Task: estimate the r2SCAN+rVV10 result for MgMn<sub>2</sub>Rh<sub>2</sub>P<sub>4</sub> in P2<sub>1</sub>/m.
Answer: FM stabilisation energy against the most favourable competing order -128.4 meV per magnetic atom

Task: estimate the r2SCAN result for ordered HfZrMn<sub>3</sub>In<sub>0.5</sub>Ga<sub>0.5</sub> in P-3m1.
Answer: FM stabilisation energy against the most favourable competing order -26 meV per magnetic atom